Within r2SCAN+rVV10, a Si atom (in C3H9Si; bonded to 3 C, and to Si of the surface) of reacted SiMe3F (split into C3H9Si (on Si and Ti) and F (on Ti)) on clean C54-TiSi2(001) slab (at a coverage of 0.64/nm²) (remark: the thin slab distorts; the surface is metastable, as it has a lower form; other products may be lower) is found to have a minimum Si–C bond length of 1.88 Å, a longest Si-C bond distance of 1.90 Å, a silicon–silicon bond length to the surface of 2.36 Å and a height above the topmost non-hydrogen atom of the adsorbate-free surface of 2.4 Å.
A Si atom (bonded to 3 C and Cl) of intact adsorbed SiMe3Cl on bare (010)-oriented β-Ga2O3 surface (at a coverage of 0.73/nm²) was studied in r2SCAN+rVV10 (remark: the surface is metastable, as it has a lower form; at best metastable, as a reacted form is lower), where its minimum Si–C bond length equals 1.84 Å, its longest Si-C bond distance equals 1.86 Å, its r(Si-Cl) equals 2.16 Å and its height above the topmost non-hydrogen atom of the adsorbate-free surface equals 3.1 Å.